Task: estimate the LDA result for ScPS4 [P-1].
Answer: effective mass of electrons 0.95 m_0

Task: estimate the r²SCAN result for ZnCu₂Ca₂ [Immm, orthorhombic].
Answer: calculated energy gap 0.0 eV

Q: What does rVV10 give for C7H3F2N [P21/m] (at 4 GPa) (remark: doubtful)?
A: The hole effective mass mh* harmonically averaged over directions is 2.254 m_0.

Q: What does SevenNet-0 (machine-learned potential) give for Sn₂CSi₅ [Cmm2, orthorhombic]?
A: The wavenumber of the lowest-lying optical phonon at the Brillouin zone centre (negative if imaginary) is 74.28 cm⁻¹.